Computed values

| compound | system | theory | remark | host-core-aligned shift of the valence band maximum (VBM) with doping [eV] | spectral weight retained by the valence band edge [%] | N share of the VB edge [%] | doping-induced conduction band edge shift (aligned at the host cores) [eV] | spectral weight retained by the conduction band edge [%] | N share of the CB edge [%] |
|---|---|---|---|---|---|---|---|---|---|
| 4H-SiC:N (P63mc, [N] = 1.3×10²¹ cm⁻³, 2.78% of C sites) | ordered array of neutral impurities on hexagonal (h) sites, 4 nearest-neighbor Si, pure host's r2SCAN lattice, local symmetry 3m, spin-orbit coupling neglected | TASK on r2SCAN geometries | not checked against measurements; another form is close in energy, and other methods may prefer it | -0.059 | 95 | 0.6 | -0.062 | 100 | 0.9 |